Computed values

HfLi2Au2Hg [Cm] by HSE06 => calculated Eg 0.00 eV
tetragonal CaYSe2 [P4/mmm] by rMS-RPBEl => calculated Eg 0.00 eV
hexagonal InSn [P-6m2], 1 + 1 superlattice by TPSS => calculated Eg 0.00 eV; vs lab value: InSn (phase not stated): band gap = 0 eV (a metal, no gap)
Pb2Bi2S5, sheet, two layers, parallel, S over Bi by TASK => calculated Eg 1.73 eV
rhombohedral ZrWSe4 [R3m], 2 + 2 superlattice by TM => calculated Eg 0.00 eV
HfTaO4 [P2/m] by r²SCAN+rVV10 => calculated Eg 0.00 eV
tetragonal CaO2 (calcium peroxide) [I4/mmm] by HSE06 (remark: doubtful: two programs disagree under PBEsol) => calculated Eg 5.04 eV
trigonal Nb4Co6SiGe [P-3m1], 1 + 1 superlattice by PBEsol => calculated Eg 0.00 eV
tetragonal CrRu2Zn2 [I4/mmm] by HSE06 => calculated Eg 0.00 eV
tetragonal Sr2CaNBi [P4/mmm] by AM05 => calculated Eg 0.00 eV
orthorhombic TiV2Mo [Immm] by PBEsol => calculated Eg 0.00 eV
trigonal Rh2Ag [P-3m1] by HSE06 => calculated Eg 0.00 eV
tetragonal SrRhNiSb2 [P4/nmm] by AM05 => calculated Eg 0.00 eV
Sr2CaIn2Sb4 [C2/m] by HSE06 => calculated Eg 0.00 eV
V3Mo3RhGa [R3], 1 + 1 superlattice by LDA (VWN) => calculated Eg 0.00 eV
CaRhSiN [P4/nmm] by HISS => calculated Eg 0.00 eV
zinc-blende gallium bismuthide by PBEsol => calculated Eg 0.00 eV
CoPdPt6Si4 [Pm] by HSE06 => calculated Eg 0.00 eV
trigonal PdTeSe [P3m1], 3 + 3 superlattice by HSEsol => calculated Eg 0.00 eV
Sc3BiSe2 [Immm] by MGGAC => calculated Eg 0.00 eV
hexagonal VPt2Ga [P63/mmc] by HSE03 => calculated Eg 0.00 eV
monoclinic SnPbO2 [P21/m], 2 + 2 superlattice by HSE12s => calculated Eg 0.96 eV
hexagonal CoMoAs2 [P63/mmc] by LDA => calculated Eg 0.00 eV
Sc2HfTl [P4/mmm] by HSE06 => calculated Eg 0.00 eV
orthorhombic Pb2HfZrO6 [Amm2], 1 + 1 superlattice by r2SCAN => calculated Eg 3.12 eV
trigonal Ni2Sn3 [P-3m1] by HSE06 => calculated Eg 0.00 eV
hexagonal ZrMoMgC [P63mc] by AM05 => calculated Eg 0.00 eV
monoclinic K2BiSbS2Te2 [Pm], 3 + 3 superlattice by MN15-L => calculated Eg 1.15 eV
rhombohedral ZnCdC2N4 [R-3m], 1 + 1 superlattice by HSE06 => calculated Eg 3.51 eV
tetragonal Pt6AgAu [P4/mmm], 1 + 1 superlattice by HSE06 => calculated Eg 0.00 eV
hexagonal ScInTe2 [P-6m2], 4 + 4 superlattice by LDA => calculated Eg 0.00 eV
monoclinic ordered Zr0.5Ti0.5Se2 [P2/m] by r2SCAN (remark: doubtful: the gap is so narrow that the bands may be crossed or inverted) => calculated Eg 0.04 eV